Calculated properties

delafossite PdCoO$_{2}$, under uniaxial strain of +0.5% in the [0001] direction by r²SCAN → uniaxial stress (+ tensile, − compressive) 2.542 GPa
Mg$_{3}$Cd$_{3}$Se$_{5}$Te (space group P3m1, #156), under uniaxial strain of -0.8% in the [0001] direction by LDA → uniaxial stress (+ tensile, − compressive) -0.494 GPa
Ba$_{2}$LaTaO$_{6}$ (space group R-3, #148), under uniaxial strain of +1.6% in the [1-100] direction by r²SCAN (remark: doubtful: the cells may differ in a second way, such as a distortion that only some of them made, so their differences needn't come from the stated change) → uniaxial stress (+ tensile, − compressive) 1.797 GPa
ordered Sc$_{0.5}$Al$_{0.5}$N (space group Pmc2$_{1}$, #26), under uniaxial strain of -0.75% in the [010] direction by GGA-PBEsol (remark: doubtful) → uniaxial stress (+ tensile, − compressive) -0.782 GPa
Hf$_{2}$Mn$_{3}$Fe (space group R-3m, #166), +2% uniaxial deformation along [0001], cell otherwise fixed by r²SCAN (remark: doubtful) → uniaxial stress (+ tensile, − compressive) 5.708 GPa
VCo3Al2 (space group P4/mmm), -2.4% uniaxial strain along [001] by HSE (remark: doubtful) → uniaxial stress (+ tensile, − compressive) -1.771 GPa
CsYIn$_{2}$I$_{4}$Br$_{2}$ (space group P1, #1), under uniaxial strain of +1% in the [001] direction by r²SCAN → uniaxial stress (+ tensile, − compressive) 0.052 GPa
N (space group C2/c), +2% uniaxial strain along [001], other dimensions held by r2SCAN+D3(BJ) → uniaxial stress (+ tensile, − compressive) 0.180 GPa, elastic strain energy -0.665 meV atom⁻¹
Sr6AlFeO2 (space group Fm-3m), -1.5% uniaxial strain along [111], other dimensions held by r²SCAN (remark: doubtful) → uniaxial stress (+ tensile, − compressive) -1.367 GPa
vanadium disulfide (space group R3m, #160), under uniaxial strain of -3.6% in the [1-100] direction by LDA (remark: doubtful) → uniaxial stress (+ tensile, − compressive) -6.988 GPa
NbCr$_{2}$C$_{2}$ (space group R-3m, #166), under uniaxial strain of +1.5% in the [1-100] direction by r²SCAN (remark: doubtful: the cell may not be fully relaxed) → uniaxial stress (+ tensile, − compressive) 5.328 GPa
SrHgSi (space group P6$_{3}$/mmc, #194), under uniaxial strain of +1.6% in the [0001] direction by SOGGA (remark: doubtful: the k-mesh, or the interpolation on it, may be too coarse) → uniaxial stress (+ tensile, − compressive) 0.740 GPa
HgTe (space group F-43m), -0.5% uniaxial strain along [110] by B3PW91 → uniaxial stress (+ tensile, − compressive) -0.106 GPa
InGa$_{3}$P$_{3}$As (space group Amm2, #38), under uniaxial strain of -1% in the [001] direction by MS-B86bl → uniaxial stress (+ tensile, − compressive) -0.908 GPa
Sn2CN4 (space group Aea2), -1.2% uniaxial strain along [001] by MACE-MPA-0 (machine-learned potential) → uniaxial stress (+ tensile, − compressive) -1.069 GPa
NbGa3 (space group I4/mmm), -0.8% uniaxial strain along [001] by r²SCAN → uniaxial stress (+ tensile, − compressive) -2.094 GPa
Ti2Sn3S7Se3 (space group P3m1), -0.75% uniaxial strain along [11-20] by rVV10 → uniaxial stress (+ tensile, − compressive) -0.750 GPa
L12-ordered Au$_{3}$Cu, under uniaxial strain of -4.5% in the [111] direction by r2SCAN+D3(BJ) → uniaxial stress (+ tensile, − compressive) -5.920 GPa
double perovskite MgLa$_{2}$GeO$_{6}$, under uniaxial strain of +1% in the [11-20] direction by LDA → uniaxial stress (+ tensile, − compressive) 2.190 GPa
NaAg$_{2}$ScCl$_{6}$ (space group R-3, #148), under uniaxial strain of -2% in the [1-100] direction by HSE → uniaxial stress (+ tensile, − compressive) -0.567 GPa
WRu$_{4}$Al$_{3}$ (space group I4/mmm, #139), -2.25% uniaxial deformation along [100], cell otherwise fixed by MACE-MPA-0 (machine-learned potential) → uniaxial stress (+ tensile, − compressive) -11.41 GPa
Cu$_{2}$TeBr$_{6}$ (space group R-3, #148), under uniaxial strain of -2.4% in the [1-100] direction by HSE06+D3 (remark: doubtful: the cell may not be fully relaxed) → uniaxial stress (+ tensile, − compressive) -0.573 GPa
LiVF6 (space group C2/m), +2.4% uniaxial strain along [001] by GGA-PBEsol (remark: doubtful: two programs disagree under PBEsol) → uniaxial stress (+ tensile, − compressive) 0.575 GPa